crystal, symmetry, case, theory, remark, result
IrSi, No. 62, Ge_{Si} center, optB86b-vdW on r2SCAN geometries, not checked against measurements, solution energy of Ge relative to bulk Ge and bulk Si 0.72 eV
HfN, No. 225, Rh_{Hf} center, PBEsol on r2SCAN geometries, not checked against measurements, solution energy of Rh relative to bulk Rh and bulk Hf 4.18 eV
NiSi, No. 62, "K_{Si} center, chemical-potential range limited by precipitation of the pure elements or by vacancies forming spontaneously, without other compounds as competing phases", RPBE on r2SCAN geometries, not checked against measurements, "defect formation energy of dissolved K, Ni-rich chemical potentials, bulk K reference 3.71 eV; defect formation energy of dissolved K, Si-rich chemical potentials, bulk K reference 4.64 eV"
Mo₃Si, No. 223, Pt_{Mo} center, PBEsol on r2SCAN geometries, not checked against measurements, solution energy of Pt relative to bulk Pt and bulk Mo 1.27 eV